When a recoiling B atom in BN (hexagonal BN structure, bonded to 3 N, 192-atom cell at 0 K, at r2SCAN+rVV10's lattice, kicked about 3° off [-1010], 3° from pointing at a bonded neighbour, on a line that passes 0.1 Å from the N atom 1.4 Å ahead) is calculated with r2SCAN molecular dynamics, the farthest excursion of the struck atom (after a recoil of 11.9 eV) is 0.51 Å, the farthest excursion of the struck atom (after a recoil of 17.2 eV) is 0.57 Å, the farthest excursion of the struck atom (after a recoil of 20.6 eV) is 0.61 Å, the farthest excursion of the struck atom (after a recoil of 24.8 eV) is 0.73 Å, the farthest excursion of the struck atom (after a recoil of 29.7 eV) is 0.90 Å and the farthest excursion of the struck atom (after a recoil of 35.7 eV) is 0.92 Å.
When a C atom (in C8H17FeN2; bonded to 3 H and C; C-C 1.53 Å; one of 4 alike) of the adsorbed product of the step O-H* + Fe(iPr-amd)2 → O-Fe(iPr-amd)* + HiPr-amd (iPr-amd = N,N'-diisopropylacetamidinato) on α-cristobalite SiO2(101) with 4.9 single silanols per nm² (coverage 0.61 per nm²) is calculated with r2SCAN on r2SCAN+rVV10 geometries (remark: the product may have lower forms), the Bader charge of C (ground state) is -0.02 e and the range of the initial-state C 1s shifts over the like atoms (highest less lowest) is 0.22 eV.
When the intermediate in the aqueous oxidation of the Si-Ge bond of SiH(GeH3)(OH)-GeH3 (a cluster model of SiGe) by H2O2 with F⁻ (3 further explicit waters, etchant at 1 mol/L, its parts already together, multistep oxidation; at this point: adduct) is calculated with ωB97M-V/SMD//B3LYP-D4, the Si-Ge Wiberg bond order (bond to the leaving group) is 0.92, the intrinsic atomic orbital charge on the central Si is 0.80 e and the intrinsic atomic orbital charge on the leaving Ge is 0.15 e.
When interstitial palladium (Pd_i) in iridium monosilicide (IrSi) (space group Pnma) is calculated with PBEsol on r2SCAN geometries (remark: not checked against measurements; it pushes an atom of Ir off its site), the solution energy (against bulk Pd) is 1.80 eV.
When interstitial oxygen close to the interface of a-Al2O3 on 1L MoS2 (0.4 Å into the monolayer MoS2 from interface 1, bonded to 1 S at charge 0, bonded to 2 Al + 1 H at charge -2, Fermi level at the VBM of monolayer MoS2, against O2 molecules) is calculated with HSE06+D3(BJ) (remark: one site in one model; the defect moves or rebonds away from this site; its depth differs with its charge; not checked against measurements), the formation energy (charge -1) is 2.86 eV and the formation energy (charge -2) is 4.23 eV.
We ran LAK + Landauer transport on Mg at the Σ17 [001] (530) STGB in Mo (bcc) (replacing Mo, 1.15 solute atoms per nm²) (remark: the same calculation in r2SCAN missed its lab check on pure metals' clean boundaries; may not be converged) and found that its specific resistance added to the clean boundary's is 0.065 fΩ m², its specific resistance is 1.00 fΩ m², its mean electron reflection probability is 53.6 % and its Landauer conductance per area is 0.5355 ×10¹⁵ S/m².
When an ordered substitutional alloy with Se occupying 1/16 of the Ge sites in germanium (Ge) (space group Fd-3m) (cell formula Ge15Se, SG F-43m, charge 0, shear plane (111), shear direction [11-2], other σ_ij = 0) is calculated with DFT (r2SCAN) (remark: past the peak, where the crystal may have given way), the strain normal to the plane (at 36.8% shear strain) is 0.6 %.
When one impact of a neutral 25 eV Ar atom on clean Si(100) (p(2×2), buckled dimers) (normal incidence, aimed 0.1 Å from the topmost Si atom, impact parameters 0.10 Å to top-layer Si and 1.82 Å to Si lying 1.4 Å below the top, slab temperature 0 K) is calculated with RPBE on r2SCAN geometries (remark: not checked against measurements; not converged with the k-mesh; one trajectory, not a mean), the lasting energy change (of the relaxed slab and whatever left it, at rest, over the untouched slab and the free projectile) is 3.72 eV.
When a Si atom (bonded to 1 O at 1.66 Å and 3 Si at 2.41 to 2.47 Å; 1.4 Å from the defect's centre; 0.6 Å into the Si from the interface) at an O vacancy (charge 0; 0.1 Å into the Si from the interface) in a stack of Si2N2O-covered Si(001) is calculated with PBEsol ΔSCF on HSE06 geometries (remark: atoms' shifts narrowly missed their lab check; one small model of the interface; the frozen core made Si's shifts 12% too large in test molecules), the core-level Si 2p binding-energy shift (relative to the same atom without the defect) is -0.49 eV, the initial-state part of the Si 2p shift (relative to the same atom without the defect) is -0.16 eV and the final-state (screening) part of the Si 2p shift (relative to the same atom without the defect) is -0.33 eV.
We ran HSE06 on r2SCAN geometries on an O atom (neighbours Ga at 1.85 Å (which has 4 O), Ga at 1.87 Å (4 O), Ga at 1.95 Å (5 O); 3.12 Å from the defect) at an O vacancy (charge 0; the missing O was bonded to 3 Ga; nearest metals Ga at 1.6 Å, Ga at 1.7 Å, Ga at 1.8 Å, Ga at 3.2 Å and Ga at 3.4 Å) in amorphous Ga2O3 (remark: such values missed their lab check; a learned potential made the glass) and found that its quadrupole coupling C_Q of ¹⁷O is 6.38 MHz and its field-gradient asymmetry η is 0.33.
We ran r2SCAN+rVV10 on the reaction Si2H6(g) → SiH3* + SiH3* (dissociative adsorption; SiH3 goes to the Si atom and SiH3 to the C atom) at two bonded surface atoms (bare Si and bare C) on 4H-SiC(11-20) (rest of the surface covered with H) (A_cell = 1.07 nm²) (remark: charges from the smooth valence density) and found that its total Bader charge of the atoms that came from the gas (after the step, with any gaseous product gone) is 0.59 e.
When a Ga atom (with a share of the trapped electrons; neighbours O at 1.85, 1.89 and 1.92 Å; nearest metal Ga at 2.49 Å; 1.52 Å from the defect) at an O vacancy (charge 0; the missing O was bonded to 3 Ga; nearest metals Ga at 1.5 Å, Ga at 1.5 Å, Ga at 2.0 Å, Ga at 3.2 Å and Zn at 3.3 Å) in a-GaZnO (Ga:Zn = 5:1) is calculated with DFT (r2SCAN) (remark: such values missed their lab check; a learned potential made the glass; the sign means little, as η is near 1), the quadrupole coupling C_Q of ⁷¹Ga is 16.9 MHz and the field-gradient asymmetry η is 0.96.
When an F atom (in C5HF6O2; bonded to C; one of 5 alike) of reacted hexafluoroacetylacetone (enol) (split into C5HF6O2 (on Y) and H (on O)) on uncovered (111) face of Y2O3 in its bixbyite form (at a coverage of 0.52/nm²) is calculated with PBEsol ΔSCF on r2SCAN+rVV10 geometries (remark: its lab check passed, but had no case like this; other products may be lower), the core-level F 1s binding energy (from the vacuum level of the adsorbate-free surface, calibrated to one measured line) is 694.04 eV.
When an In atom (bonded to 4 O; 3.92 Å from the defect) at an O vacancy (charge +2; the missing O was bonded to 1 In, 2 Ga and 1 Zn; nearest metals Zn at 2.4 Å, Ga at 2.5 Å, In at 2.8 Å, Ga at 2.9 Å and Ga at 3.5 Å) in amorphous multicomponent oxide with In, Ga and Zn cations in a mole ratio of 3:2:1 is calculated with HSE06 on r2SCAN geometries (remark: such values missed their lab check, which had only other elements; a learned potential made the glass; the sign means little, as η is near 1), the quadrupole coupling C_Q of ¹¹⁵In is 290 MHz.
When Hf0.5Zr0.5O2:(Zn,W) in the polar Pca2₁ phase, on 3.12% and 3.12% of cation sites respectively (zero stress, single Hf15Zr15ZnWO64 SQS, homogeneous polarization switching via the tetragonal phase) is calculated with DFT (LDA) (remark: the same calculation in r2SCAN+rVV10 missed its lab check; the tetragonal structure is no minimum here, so the path may pass by others; real films switch at far lower fields), the intrinsic coercive field from the path's steepest slope (forward) is 12.8 MV/cm and the intrinsic coercive field from the path's steepest slope (backward) is 12.6 MV/cm.
We ran PBE0-D3(BJ)/SMD//B3LYP-D4 on Si-O bond scission in Si(OH)3-OGa(OH)2(H2O) (Ga silicate cluster model) by aqueous F⁻ (3 extra explicit H2O, [etchant] = 1 M, associative pathway) (remark: this method missed its lab check; the change with temperature is unreliable; a lower path may exist; the metal has fewer neighbors than in many solids, so may react far more easily than its film; the metal may hold too few waters; forms with a further bridge, which can be much lower, were left out) and found that its log10 of the Eyring rate per bond in s⁻¹ (80 °C, 1 mol/L of etchant) is 2.5.
We ran one-shot HSE06 on r2SCAN+rVV10 orbitals and geometries on the 6-cation-layer unsupported (101) slab of anatase TiO2 (space group I41/amd) (1 La_Ti and 1 H_i in a bare 2×1 cell of 39 Å², dopants in the first subsurface cation layer) (remark: not checked against measurements; one-shot gaps come out too wide in this compound; the k-mesh can miss a band edge) and found that its electron affinity (face near the dopants) is 3.99 eV, its electron affinity (far face) is 4.18 eV and its theoretical band gap (counting any surface states) is 4.1 eV.
We ran harmonic transition-state theory on RPBE//rev-vdW-DF2 on the reaction HCOOH* → COOH* + H* on Ru(10-15) precovered with 1.8 acac per nm² (1.69 nm² cell, acac: acetylacetonate) (remark: any barrier to entering the layer is left out; the saddle is mainly another motion than the bond's breaking) and found that its log10 of the reaction probability per collision from the gas (300 °C, if the layer doesn't block it) is -2.2.
We ran ωB97X-D3(BJ) on gaseous RhH(GeH3)(acac) (acac: acetylacetonate) (remark: a species has a lower, rearranged form) and found that its dipole moment is 3.06 D.
We ran DFT (r2SCAN) on interstitial Fe in monoclinic HfO2 (space group P21/c) (net spin 4 μB at charge +2 and 3 μB at charge +1) (remark: the spin is unsure; this method missed its lab check) and found that its transition level above valence band (+2/+1) is 2.55 eV and its transition level below conduction band (+2/+1) is 2.03 eV.
When W(CH2)(CH3)5 on W(110) is calculated with rev-vdW-DF2 (remark: some starts fell apart, so it may be short-lived), the net Bader charge on the adsorbate is -1.72 e, the work function change on adsorption (one adsorbate per 1.14 nm²) is -0.60 eV and the highest harmonic wavenumber of the adsorbate is 3007 cm-1.
When the reaction Zr* + en(g) → Zr(en)* (en = ethylenediamine) at a top Zr atom (originally bonded to 6 F) on ZrF4(100) in the β phase (1.54 nm² slab cell) is calculated with r2SCAN+rVV10 (remark: not checked against measurements), the reaction energy of the ligand's uptake is -2.81 eV.
We ran optB86b-vdW on 6L WS2 with layer sequence AbA–BcB–CaC–BcB–CaC–AbA (bottom to top) (site order: bottom to top, uppercase = anion) (remark: not checked against measurements) and found that its spacing between the facing atomic planes of layers 1 and 2 (from the bottom) is 3.067 Å, its spacing between the facing atomic planes of layers 2 and 3 (from the bottom) is 3.065 Å, its spacing between the facing atomic planes of layers 3 and 4 (from the bottom) is 3.065 Å, its spacing between the facing atomic planes of layers 4 and 5 (from the bottom) is 3.066 Å and its spacing between the facing atomic planes of layers 5 and 6 (from the bottom) is 3.067 Å.
When the second intermediate in the aqueous cleavage of the Mo-N bond of MoO2(OH)-NHMoO2OH (a cluster model of the oxidised surface of a nitride of Mo) by HO2⁻ (keeping its O-O bond) (3 further explicit waters, etchant at 1 mol/L, a path on which the metal first binds the new group; at this point: with the bond whole and a new group other than water on the metal) is calculated with B3LYP-D4/C-PCM, the Mo-N distance (bond to the leaving group) is 2.112 Å.